DFT results

1. monoclinic NaK5F6 in C2/m: DFT-r2SCAN electron effective mass m* 0.56 m0
2. tetragonal TbDyP2O8 in I-4m2: DFT-r2SCAN electron effective mass m* 1.60 m0
3. monoclinic CrZnP2O7 in P21/c: r²SCAN+U electron effective mass m* 18.00 m0
4. monoclinic NpCs2Cl4F2 in C2/m: r²SCAN+rVV10 electron effective mass m* 20.00 m0
5. Eu2DyNbO6 in I4/m: DFT-r2SCAN electron effective mass m* 1.30 m0
6. orthorhombic VBaO3Cl in Pnma: DFT-r2SCAN electron effective mass m* 3.80 m0
7. monoclinic Fe2CaF10 in Pc: r²SCAN+U electron effective mass m* 28.00 m0
8. Rb4As2Se5 in Cm: r²SCAN+rVV10 electron effective mass m* 0.99 m0